First-principles data

formula & symmetry & observed & functional & optical anisotropy Δn & refractive index \\
\hline
YCrWO6 & P312, #149 & - & HSE06, on the structure from r2SCAN, of the electrons alone, at long wavelengths & 0.205 & 2.093 \\
TiWO5 & P-1, #2 & - & r2SCANh, of the electrons alone, at long wavelengths & 0.225 & 2.369 \\
SiO2 (silica) & Ama2, #40 & SiO2 (amorphous, fused quartz): refractive index 1.46 (visible); SiO2 (quartz (amethyst), P3121): size of the birefringence 0.009 (single crystal) & r2SCAN, of the electrons alone, at long wavelengths & 0.003 & 1.454 \\
Mg2Si5O12 & C222 & - & r2SCAN, of the electrons alone, at long wavelengths & 0.018 & 1.511 \\
Tl3InSb2Te2Se4 & P-3m1, #164 & - & r2SCAN, of the electrons alone, at long wavelengths & 0.021 & 4.286 \\
Cs3PO4 (cesium phosphate) & Pnma, #62 & - & r2SCAN, of the electrons alone, at long wavelengths & 0.011 & 1.644 \\
Pb3GeS4 & Pm, #6 & - & r2SCAN, of the electrons alone, at long wavelengths & 0.336 & 3.266 \\
bixbyite In2O3 & Ia-3 & refractive index 1.95 (at 1250 nm) & r2SCAN, of the electrons alone, at long wavelengths & 0.000 & 2.078 \\
Ca2Nb2O7 (calcium pyroniobate) & P2_1, #4 & refractive index 2.16 (single crystal, middle principal value) & r2SCAN, of the electrons alone, at long wavelengths & 0.119 & 2.113 \\
SrCaTa2Nb2O12 & P-3 & - & r2SCANh, of the electrons alone, at long wavelengths & 0.325 & 1.952 \\
InGa2N3 & Cc & - & r2SCANh, of the electrons alone, at long wavelengths & 0.033 & 2.398 \\
ZnSnS2 & P6_3mc, #186 & - & r2SCANh, of the electrons alone, at long wavelengths & 0.039 & 2.720 \\